Sb2SiO5 (space group Cmc21) | r²SCAN | density-of-states mass of the electrons: 0.51 mₑ | density-of-states mass of the holes: 5.19 mₑ | electrons' least distance to the next band, among the states near their edge: 0.28 eV | electron mass in the lightest direction: 0.41 mₑ | electron mass in the heaviest direction: 0.61 mₑ | distance from the electrons' edge to the other spin's: 0.00 eV
Bi3GaO6 (space group Cmc21) | r²SCAN | density-of-states mass of the electrons: 2.76 mₑ | density-of-states mass of the holes: 3.94 mₑ | electrons' least distance to the next band, among the states near their edge: 0.00 eV | electron mass in the lightest direction: 0.54 mₑ | electron mass in the heaviest direction: 1.94 mₑ | distance from the electrons' edge to the other spin's: 0.00 eV
Sm6MoO12 (space group R-3) | r2SCAN+rVV10 | density-of-states mass of the electrons: 12.37 mₑ | density-of-states mass of the holes: 10.69 mₑ | electrons' least distance to the next band, among the states near their edge: 0.03 eV | electron mass in the lightest direction: 4.31 mₑ | electron mass in the heaviest direction: 16.24 mₑ | distance from the electrons' edge to the other spin's: 0.00 eV
BN (space group R3m) | r2SCAN+rVV10, without spin-orbit coupling, at 300 K | density-of-states mass of the electrons: 1.16 mₑ | density-of-states mass of the holes: 1.56 mₑ
Li3Cu2Al5S10 (space group Pna21) | r²SCAN | density-of-states mass of the electrons: 0.48 mₑ | density-of-states mass of the holes: 2.75 mₑ | electrons' least distance to the next band, among the states near their edge: 0.00 eV | electron mass in the lightest direction: 0.32 mₑ | electron mass in the heaviest direction: 0.67 mₑ | distance from the electrons' edge to the other spin's: 0.00 eV
Na2BeSiSe4 (space group I-4) | r²SCAN | density-of-states mass of the electrons: 0.48 mₑ | density-of-states mass of the holes: 0.69 mₑ | electrons' least distance to the next band, among the states near their edge: 0.28 eV | electron mass in the lightest direction: 0.49 mₑ | electron mass in the heaviest direction: 0.57 mₑ | distance from the electrons' edge to the other spin's: 0.00 eV
Cs3AuI2 (space group Amm2) | r2SCAN+rVV10 | density-of-states mass of the electrons: 1.50 mₑ | density-of-states mass of the holes: 2.70 mₑ | electrons' least distance to the next band, among the states near their edge: 1.27 eV | electron mass in the lightest direction: 0.32 mₑ | distance from the electrons' edge to the other spin's: 0.00 eV | electrons' distance to the next band at their edge: 1.41 eV
Na2GeSe3 (space group Cmc21) | r2SCAN+rVV10, without spin-orbit coupling, at 300 K | density-of-states mass of the electrons: 0.79 mₑ | density-of-states mass of the holes: 2.07 mₑ
TlGa2(BO3)3 (space group Cc) | r2SCAN+rVV10 | density-of-states mass of the electrons: 0.59 mₑ | density-of-states mass of the holes: 6.97 mₑ | electrons' least distance to the next band, among the states near their edge: 1.46 eV | electron mass in the lightest direction: 0.48 mₑ | electron mass in the heaviest direction: 0.95 mₑ | distance from the electrons' edge to the other spin's: 0.00 eV
BaIn2Te4 (space group Cccm) | r2SCAN+rVV10, without spin-orbit coupling, at 300 K | density-of-states mass of the electrons: 1.72 mₑ | density-of-states mass of the holes: 0.83 mₑ
SiC (space group I-43d) | r²SCAN | density-of-states mass of the electrons: 0.39 mₑ | density-of-states mass of the holes: 1.80 mₑ | electrons' least distance to the next band, among the states near their edge: 3.96 eV | electron mass in the lightest direction: 0.40 mₑ | electron mass in the heaviest direction: 0.40 mₑ | distance from the electrons' edge to the other spin's: 0.00 eV; vs lab value: SiC (phase not stated): electron mass 0.6 m_e
AlAsO4 (space group P21/c) | r2SCAN+rVV10 | density-of-states mass of the electrons: 0.45 mₑ | density-of-states mass of the holes: 1.42 mₑ | electrons' least distance to the next band, among the states near their edge: 2.58 eV | electron mass in the lightest direction: 0.37 mₑ | electron mass in the heaviest direction: 0.59 mₑ | distance from the electrons' edge to the other spin's: 0.00 eV
Zn2Be8Se7S3 (space group P1) | r2SCAN+rVV10, without spin-orbit coupling, at 300 K | density-of-states mass of the electrons: 2.18 mₑ | density-of-states mass of the holes: 1.33 mₑ
HgAl2O4 (space group Fd-3m) | r2SCAN+rVV10 | density-of-states mass of the electrons: 0.26 mₑ | density-of-states mass of the holes: 5.42 mₑ | electrons' least distance to the next band, among the states near their edge: 2.97 eV | electron mass in the lightest direction: 0.27 mₑ | electron mass in the heaviest direction: 0.27 mₑ | distance from the electrons' edge to the other spin's: 0.00 eV
ZnBe3Se4 (space group Pmn21) | r2SCAN+rVV10, without spin-orbit coupling, at 300 K | density-of-states mass of the electrons: 0.81 mₑ | density-of-states mass of the holes: 0.92 mₑ